{"formula": "NbBi", "sg": "I41md, no. 109", "case": "(001) biaxial strain, ε = -0.8%", "xc": "PET-MAD-S 1.6 (machine-learned potential)", "min. optical phonon freq. at Γ (imag. as negative) [cm-1]": 94.03}
{"formula": "La2YLuO6", "sg": "Pm, no. 6", "xc": "SevenNet-0 (machine-learned potential)", "min. optical phonon freq. at Γ (imag. as negative) [cm-1]": 38.62}
{"formula": "ordered BiSbS1.5Te1.5", "sg": "R3m, no. 160", "xc": "PBE+D3(BJ)", "min. optical phonon freq. at Γ (imag. as negative) [cm-1]": 21.01}
{"formula": "Al3PAs2", "sg": "Imm2, no. 44", "case": "+1% [100] uniaxial strain", "xc": "PBE", "min. optical phonon freq. at Γ (imag. as negative) [cm-1]": 97.01, "mean electronic dielectric constant ε∞": 9.085}
{"formula": "PbFe2SnO6", "sg": "R3, no. 146", "xc": "PET-OMat-S (machine-learned potential)", "min. optical phonon freq. at Γ (imag. as negative) [cm-1]": 84.32}
{"formula": "ordered Sn0.2Si0.8C", "sg": "I-4, no. 82", "xc": "GFN1-xTB (tight binding)", "min. optical phonon freq. at Γ (imag. as negative) [cm-1]": 185.4}
{"formula": "hexagonal LaCl3", "sg": "P63/m", "case": "-2.4% biaxial strain in the (0001) plane", "xc": "PBE", "min. optical phonon freq. at Γ (imag. as negative) [cm-1]": 75.63, "mean electronic dielectric constant ε∞": 3.821, "long-wavelength refractive index n∞ averaged over polarisation directions": 1.955, "birefringence n∥ − n⊥ relative to the optic axis": 0.082, "experimental value": "unstrained LaCl3 (hexagonal, P63/m): electronic permittivity = 3.71 (single crystal, along c, IR reststrahlen reflection fit), refractive index = 1.9"}
{"formula": "NbSiC2", "sg": "P3m1, no. 156", "xc": "PET-OMat-S (machine-learned potential)", "min. optical phonon freq. at Γ (imag. as negative) [cm-1]": 43.83}